| Formula | Space group | System | Method | Remark | Result |
|---|---|---|---|---|---|
| RbSeS2 | P1 | - | WC | doubtful: it includes the strain energy of another functional's geometry | energy of formation -0.51 eV/atom |
| Au3AgIn5 | I-4m2 | - | PET-OMat-S (machine-learned potential) | - | bulk modulus 54 GPa |
| HfTiNi2SiGe | Cm | - | LDA | - | theoretical band gap 0.69 eV |
| La5Rh2Ge | Fmmm | Ga-for-Ge substitution (Ga_Ge), 1 out of 4 | r²SCAN | - | lattice constant a 11.34 Å; lattice constant b 11.36 Å; lattice constant c 13.64 Å; mean distance from the doped site to its 10 nearest neighbours 3.376 Å; change in volume per atom 0.329 % |
| HgTl | - | (110)-oriented film, ~11 Å thick, outermost Hg replaced by Mg | r²SCAN | - | work function 3.63 eV |
| La8Rh3Co | R-3m | - | PBEsol+DMFT | - | largest lasting moment of a d shell in the paramagnet 0.039 μB; largest instantaneous moment of a d shell 1.393 μB |
| GaAl3P3Bi | Cm | - | r²SCAN | - | lattice constant a 6.920 Å; lattice constant b 3.991 Å; lattice constant c 13.27 Å; density 4.101 g/cm³; mean distance to the nearest neighbour 2.412 Å; mean distance from Bi to its 4 nearest neighbours 2.639 Å |
| Hf2S2SeTe | Pm | 2D sheet, 2 layers thick | r²SCAN | doubtful | ionization energy 5.25 eV |